Computed values

At the DFT-r2SCAN level, TiSi(101) film on Si(001) substrate, Pd on the Ti site at the interface (1.69×10¹⁴ cm⁻²) (remark: another sort of site lies lower; a lone dopant may differ; an idealized interface; this method failed its lab check) shows a ΔE (main interface site → interstitial site in Si interior) of 0.81 eV, an energy change on moving the impurity from the main interface site to a substitutional site in the first silicon atomic layer of -0.93 eV, an interstitial site energy at the interface, referenced to the main interface site of -0.97 eV, a relative energy E_rel at the titanium site in the 1st atomic plane of TiSi (main interface site taken as zero) of 0.11 eV, an energy at the Ti site in the second atomic layer of TiSi relative to the main interface site of 0.00 eV and an energy relative to the main interface site (Ti site, third atomic layer of TiSi) of 0.00 eV.
At the DFT-HSE06 level, chlorine in an interstitial site at the 4H-SiC(0001)/TiN(111) interface (3.05×10¹⁴ cm⁻²) (remark: the contact is strongly strained; a lone dopant may differ; an idealized interface; the same calculation in r2SCAN failed its lab check on Si and Ge) shows an interstitial impurity energy in bulk 4H-SiC relative to the main interface site of 1.85 eV, an interstitial site energy at the interface, referenced to the main interface site of 0.00 eV and an energy change on moving from the main interface site to an interstitial site in the interior of TiN of 0.65 eV.